reaction Rh(CH2CHCH2)3* + O* → Rh(CH2CHCH2)2* + CH2CHCH2O* on Rh(111) precovered with 5.7 CO per nm², 1.57 nm² surface supercell | RPBE//rev-vdW-DF2 (remark: an adsorbed state may be short-lived; the barrier may be too low, as DFT didn't follow the whole path; DFT didn't follow the whole path) | transition-state energy relative to the separately adsorbed reactants: 1.56 eV